Simulation summary

Compound & System & Functional & Remark & Barrier to jump into a neighbouring Ni vacancy [eV] \\
\hline
vanadium in place of an nickel atom in amorphous Ni$_{50}$Ta$_{50}$ & mean over sites & DFT (r2SCAN) & not checked against measurements; a learned potential made the glass; only 1 site gave a value; sites were chosen for an easy hop of the host's atom & 2.29 \\